{"formula": "unpassivated θ-TaN(0001), Ta-terminated", "case": "ordered monolayer of the thiol C8H18S (R-SH → RS* + ½ H2, R = octyl), packing density 3.84 molecules/nm², 2 per supercell", "xc": "BEEF-vdW on rev-vdW-DF2 geometries", "remark": "this kind of calculation missed its lab check; such changes were mostly too negative", "overlayer-induced change in work function ΔW [eV]": -1.85}
{"formula": "clean Co(0001)", "case": "ordered monolayer of the phosphonic acid C6H6F9O3P (R-PO(OH)2 → RPO3H* + ½ H2, R = 1H,1H,2H,2H-perfluorohexyl), packing density 2.72 molecules/nm², 1 per supercell", "xc": "r²SCAN+rVV10 on rev-vdW-DF2 geometries", "remark": "this kind of calculation missed its lab check; such changes were mostly too negative", "overlayer-induced change in work function ΔW [eV]": -1.20}
{"formula": "clean Cu(100)", "case": "ordered monolayer of the sulfonic acid C4H10O3S (R-SO3H → RSO3* + ½ H2, R = butyl), packing density 4.51 molecules/nm², 2 per supercell", "xc": "rev-vdW-DF2", "remark": "this kind of calculation missed its lab check; such changes were mostly too negative", "overlayer-induced change in work function ΔW [eV]": -1.21}
{"formula": "bare (110) surface of NiAl", "case": "ordered monolayer of the carboxylic acid C12H24O3 (R-COOH → RCOO* + ½ H2, R = 11-hydroxyundecyl), packing density 4.33 molecules/nm², 1 per supercell", "xc": "rev-vdW-DF2", "remark": "this kind of calculation missed its lab check; such changes were mostly too negative", "overlayer-induced change in work function ΔW [eV]": -1.54}
{"formula": "bare GaN(10-10)", "case": "ordered monolayer of the phosphonic acid C10H6F17O3P (R-PO(OH)2 → RPO3H* + H*, R = 1H,1H,2H,2H-perfluorodecyl, H* on a surface anion), 3.04 molecules per nm², 1 per cell", "xc": "r²SCAN+rVV10 on rev-vdW-DF2 geometries", "remark": "this kind of calculation missed its lab check; such changes were mostly too negative; protons moved, so the layer isn't quite the equation's product", "ΔΦ (vacuum level shift, no band bending) [eV]": 2.46}
{"formula": "clean Ni(111)", "case": "ordered monolayer of the sulfonic acid C6H6O3S (R-SO3H → RSO3* + ½ H2, R = phenyl), packing density 3.21 molecules/nm², 1 per supercell", "xc": "optB88-vdW on rev-vdW-DF2 geometries", "remark": "this kind of calculation missed its lab check; such changes were mostly too negative; noisy by about 0.05 eV", "overlayer-induced change in work function ΔW [eV]": -0.64}
{"formula": "bare RuO2(110)", "case": "ordered monolayer of the phosphonic acid C6H7O3P (R-PO(OH)2 → RPO3H* + H*, R = phenyl, H* on a surface anion), 2.55 molecules per nm², 1 per cell", "xc": "BEEF-vdW on rev-vdW-DF2 geometries", "remark": "this kind of calculation missed its lab check; r2SCAN+rVV10's magnetism here may be an artefact; such changes were mostly too negative; without spin, though the layer may be magnetic", "overlayer-induced change in work function ΔW [eV]": -0.97}
{"formula": "clean Re(0001)", "case": "ordered monolayer of the phosphonic acid C4H11O3P (R-PO(OH)2 → RPO3H* + ½ H2, R = butyl), packing density 4.36 molecules/nm², 2 per supercell", "xc": "rev-vdW-DF2", "remark": "this kind of calculation missed its lab check; such changes were mostly too negative", "overlayer-induced change in work function ΔW [eV]": -2.62}
{"formula": "bare Pd(111)", "case": "ordered monolayer of the thiol C4H10S (R-SH → RS* + ½ H2, R = butyl), 5.09 molecules per nm², 1 per cell", "xc": "BEEF-vdW on rev-vdW-DF2 geometries", "remark": "this kind of calculation missed its lab check; r2SCAN+rVV10's magnetism here may be an artefact; such changes were mostly too negative", "overlayer-induced change in work function ΔW [eV]": -1.56}
{"formula": "bare (10-10) surface of AlN", "case": "ordered monolayer of the thiol C6HF5S (R-SH → RS* + H*, R = pentafluorophenyl, H* on a surface anion), packing density 4.32 molecules/nm², 2 per supercell", "xc": "r²SCAN+rVV10 on rev-vdW-DF2 geometries", "remark": "this kind of calculation missed its lab check; such changes were mostly too negative", "ΔΦ (vacuum level shift, no band bending) [eV]": 1.01}
{"formula": "bare (110) surface of RuAl", "case": "ordered monolayer of the phosphonic acid C6H2F5O3P (R-PO(OH)2 → RPO3H* + ½ H2, R = pentafluorophenyl), packing density 3.99 molecules/nm², 2 per supercell", "xc": "rev-vdW-DF2", "remark": "this kind of calculation missed its lab check; r2SCAN+rVV10's magnetism here may be an artefact; such changes were mostly too negative", "overlayer-induced change in work function ΔW [eV]": -0.42}
{"formula": "4H-SiC(0001) slab whose top Si atoms each carry one OH", "case": "ordered monolayer of the silanetriol C2H8O3Si (O-H* + R-Si(OH)3 → O-Si(OH)2R* + H2O, R = ethyl), packing density 3.49 molecules/nm², 2 per supercell", "xc": "r²SCAN+rVV10 on rev-vdW-DF2 geometries", "remark": "this kind of calculation missed its lab check; on the hexagonally stacked one of this polytype's two terraces; such changes were mostly too negative; the silanes aren't cross-linked; the uncoated slab has two close forms, which differ in work function", "ΔΦ (vacuum level shift, no band bending) [eV]": 0.54}